Calculated properties

formula & space group & case & theory & remark & result \\
\hline
vanadium monocarbide (VC) & Fm-3m & B_{i} defect, most stable position, B coordination: 4 C + 4 V & r²SCAN & run without spin, though r2SCAN would give the crystal moments & B vibrational energy ħω (lowest of three modes, frozen host lattice) 86 meV; intermediate ħω of the three localized B modes in a rigid host lattice 86 meV; ħω_max of the three B modes (fixed host) 86 meV \\
hafnium metal (Hf) & P63/mmc & B_{i} migration, at the energy maximum along the (001) in-plane migration path, B 6-fold coordinated by Hf & r²SCAN & - & lower local-mode energy ħω_⊥ of boron transverse to the path (frozen host) 56 meV; higher vibrational energy ħω of B perpendicular to the migration path (host atoms fixed) 86 meV \\